First-principles data

β-phase Ga₂O₃ (C2/m) doped on O sites to F/(F + O) = 1.67 at.% (9.5×10²⁰ F atoms/cm³), r2SCAN cell dimensions of the dopant-free crystal, periodic neutral dopants, site 3-fold coordinated by Ga (1 of these tetrahedral), local point group m, spin-orbit effects excluded by r²SCAN (remark: not checked against measurements; another form is close in energy, and other methods may prefer it) -> free-electron-to-donor ratio n/ND 1
polar orthorhombic HfO₂ (space group Pca2₁), (001) film, ε_biax = +1%, homogeneous ferroelectric switching, oxygen-crossing path, Pbcm intermediate structure by DFT-LDA (remark: the same calculation in r2SCAN+rVV10 missed its lab check; real films switch at far lower fields) -> intrinsic Ec from the steepest slope of the path (forward) 17.7 MV/cm, intrinsic Ec from the steepest slope of the path (backward) 17.6 MV/cm
gaseous MoO2(NEt2), name: (diethylamido)dioxomolybdenum by B2GP-PLYP-D3(BJ)//ωB97X-D3(BJ) (remark: not checked against measurements) -> vertical ionization potential 7.81 eV, first adiabatic ionization energy 7.48 eV, E(neutral) − E(anion) with both at the neutral equilibrium geometry 1.23 eV, EA_ad 1.44 eV, anion vertical detachment energy 1.44 eV
Si(110)–H surface, band of the Si-H stretch of SiH bonded to Ge and two Si (one mode per cell) at the reacting site after the step H* + H* → H2(g) (at two bonded surface atoms (Si-H and Ge-H)), supercell cross-section 1.3 nm² by rev-vdW-DF2 (remark: the product may have lower forms) -> mean length of the bonds involved in the stretch 1.511 angstrom
gas-phase dissociation ZrCpBr → ZrBr + Cp by ωB97M-V//ωB97X-D3(BJ) (remark: not checked against measurements; a ground state's spin is unsure) -> ΔE_diss(0 K) 5.01 eV
dissociation of adsorbed Mo(cyclo[CCHCHCHCH]) into Mo* and cyclo[CCHCHCHCH]* on Mo(110) by harmonic transition-state theory on RPBE//rev-vdW-DF2 (remark: the saddle has no imaginary mode on a rigid slab) -> 200 °C forward rate constant, log10(k/s⁻¹) 10.9, 300 °C forward rate constant, log10(k/s⁻¹) 11.1, 400 °C forward rate constant, log10(k/s⁻¹) 11.3, log10 of the backward rate constant in site⁻¹ s⁻¹ at 300 °C and unit coverages 10.3
pristine TiN(100), reaction Ru(EtCp)2 → C14H17Ru* + H* (by C-H scission, on the surface's metal atoms; Ru(EtCp)2 = bis(ethylcyclopentadienyl)ruthenium) at a full inhibitor layer of trimethoxy(propyl)silane (bound by Si(nPr)(OMe)3 → SiC5H13O2* + CH3O*; 1.7 per nm²), simulation cell cross-section 1.78 nm² by r2SCAN+rVV10 (remark: not checked against measurements; other bonds change too) -> E(adsorbed products) − E(separated reactants) 1.37 eV
InGaZnO₄ in a low-density amorphous state at 5.53 g/cm³, O atom (bonded to 3 In; 2.79 Å from the defect) at an O vacancy holding one H (charge +1; as H on metal; the missing O was bonded to 1 In, 1 Ga and 1 Zn; nearest metals Zn at 1.9 Å, In at 2.1 Å, Ga at 2.7 Å, Zn at 3.4 Å and Zn at 3.4 Å) by HSE06 on r2SCAN geometries (remark: such values missed their lab check; a learned potential made the glass; includes a lasting rearrangement of the glass) -> ¹⁷O quadrupolar coupling constant C_Q 3.40 MHz
the reaction Ru(tmm)* + O* → Ru(CH2C(CH)CH2)* + OH* on Ru(10-11), tmm: trimethylenemethane by harmonic transition-state theory on rev-vdW-DF2 (remark: this method missed its lab check on barriers) -> common logarithm of the rate constant of the forward reaction in s⁻¹ per site, at 200 °C and unit coverages -0.1, common logarithm of the rate constant of the forward reaction in s⁻¹ per site, at 300 °C and unit coverages 2.2, common logarithm of the rate constant of the forward reaction in s⁻¹ per site, at 400 °C and unit coverages 3.8, log10 of the backward rate constant in site⁻¹ s⁻¹ at 300 °C and unit coverages 4.6
tetragonal (P42/nmc) Hf0.5Zr0.5O2 with Y on 12.5% of the cation sites, Ce on 6.25% of the cation sites and compensating vacancies on 3.12% of the O sites, stress-free, one quasi-random Hf13Zr13Y4Ce2O62 cell by r2SCAN+rVV10 (remark: this method missed its lab check; the polar phase is strongly distorted; a more distorted form of the stress-free polar phase is lower; the tetragonal cell is distorted, and is tetragonal only on average; nearer to cubic than to tetragonal) -> energy referenced to the polar Pca21 structure -41.8 meV per formula unit
V_O defect in the interface region of a-HfO₂ on a-In₂O₃, with the Fermi level at the a-In₂O₃ VBM and O₂ molecules as reference state, 1.3 Å into a-In₂O₃ from interface 1, bonds to 1 hafnium and 3 indium by HISS (remark: one site in one model; a nearby site is lower; a lower state of another sort isn't counted; a lower structure may be missing; not checked against measurements) -> formation energy (q = +2) -3.52 eV
amorphous In-Ga-Zn oxide (In:Ga:Zn = 5:1:6), Zn atom (neighbours O at 1.93, 1.96, 2.02 and 2.07 Å; nearest metal In at 2.86 Å; 4.72 Å from the defect) at an O vacancy holding one H (charge 0; as H on metal; the missing O was bonded to 2 In and 2 Zn; nearest metals In at 1.8 Å, In at 2.0 Å, In at 2.5 Å, Zn at 2.5 Å and Zn at 2.8 Å) by HSE06 on r2SCAN geometries (remark: a learned potential made the glass; it may ionize in a larger cell; this form is never the stable one in HSE06) -> s-projected atomic spin population (PAW sphere) 0.003 electrons, on-site p spin magnetisation within the PAW radius 0.002 electrons, d-projected spin population within the atomic PAW sphere 0.001 electrons